Computed values

Crystal; Space group; Case; Theory; Remark; Result
amorphous InGaZnO4; -; "O atom (bonded to 1 In, 1 Ga and 2 Zn; 3.26 Å from the defect) at an O vacancy holding one H (charge +1; as H on metal; the missing O was bonded to 1 In, 1 Ga and 1 Zn; nearest metals Ga at 2.0 Å, In at 2.3 Å, Zn at 2.5 Å, Ga at 2.8 Å and Ga at 3.2 Å)"; DFT-r2SCAN; "such values missed their lab check; a learned potential made the glass"; "quadrupole coupling C_Q of ¹⁷O 1.73 MHz; field-gradient asymmetry η 0.76"
a-InGaO (In:Ga = 1:2); -; "O atom (bonded to 1 In and 2 Ga; to 2 In and 2 Ga without the defect; 3.05 Å from the defect) at an O vacancy holding one H (charge +1; as H on metal; the missing O was bonded to 4 In; nearest metals In at 2.1 Å, In at 2.2 Å, In at 2.3 Å, Ga at 3.3 Å and In at 3.6 Å)"; LAK on r2SCAN geometries; "such values missed their lab check; a learned potential made the glass"; quadrupole coupling C_Q of ¹⁷O 3.14 MHz
planar-constrained hexagonal h-AlN with 8.33% of the cations replaced by Ca and 8.33% by Si; -; on a wurtzite-phase (0001) template at -1% epitaxial strain, single quasirandom Al₄₀Ca₄Si₄N₄₈ supercell; HSE06 on r2SCAN+rVV10 geometries; not checked against measurements; "highest filled level relative to the wurtzite film's (aligned at the anions) 0.77 eV; lowest empty level relative to the wurtzite film's (aligned at the anions) 0.57 eV"
single gas-phase pair of neutral Tl and Pb atoms; -; zero of energy at infinitely separated atoms, lowest electronic state obtained; scalar-relativistic PBE0; "not checked against measurements; lacks spin-orbit coupling, which matters here"; "interaction energy (2 Å apart) 5.077 eV; interaction energy (2.2 Å apart) 1.321 eV; interaction energy (2.4 Å apart) -0.635 eV; interaction energy (2.6 Å apart) -1.501 eV"
Si(100)-2×1:H, with a single H on every dimer atom; -; "reaction Ru(C6H6)(chd) → RuC12H14(H)* (in which its Ru-C bond parts, with what it took from the surface in brackets; Ru(C6H6)(chd) = (benzene)(1,3-cyclohexadiene)ruthenium), supercell area of 1.18 nm²"; optB88-vdW//r2SCAN+rVV10; "r2SCAN+rVV10 missed its lab check on barriers; a lower path may exist"; "activation barrier (from the adsorbed state) 1.27 eV; transition-state energy (relative to the separated reactants) 0.53 eV"
lone In adatom on a suspended 1H-MoS₂ sheet, one layer thick, with a 21.8° tilt boundary of pentagons and heptagons with Mo-Mo bonds; -; -; rev-vdW-DF2 on r2SCAN+rVV10 geometries; the same calculation in r2SCAN+rVV10 missed its lab check; "binding energy (at its deepest site, against the free atom, positive if bound) 2.67 eV; energy relative to the free atom (at the transition state for passing through) 0.57 eV; energy relative to an adatom on the pristine sheet (at its deepest site) -1.40 eV; energy relative to an adatom on the pristine sheet (at the transition state for passing through) 1.84 eV"
SrPtIn4; Cmcm; r2SCAN structure, axes a < c < b; r2SCAN + spin-orbit coupling + Boltzmann transport with a constant mean free path; not checked against measurements; "transverse orbital magnetoresistance Δρ/ρ (averaged over three axes, with field times mean free path at 100 T nm) 3.5 %; transverse orbital magnetoresistance Δρ/ρ (averaged over three axes, with field times mean free path at 1000 T nm) 74 %; longitudinal orbital magnetoresistance Δρ/ρ (averaged over three axes, with field times mean free path at 100 T nm) 0.95 %; longitudinal orbital magnetoresistance Δρ/ρ (averaged over three axes, with field times mean free path at 1000 T nm) 17 %"
Y-O bond breaking by HF(aq) in Y₂O₃ modeled as an YF₂(H₂O)-OY(OH)₂(H₂O) cluster; -; microsolvated by 3 extra waters, 1 mol/L etchant, metal binds the entering ligand first; ωB97M-V/SMD//B3LYP-D4; "this method missed its lab check; includes the metal's uptake of water; the metal may hold too few waters; forms with a further bridge, which can be much lower, were left out"; electronic energy of the product complex relative to the separated reactants -164.4 kJ/mol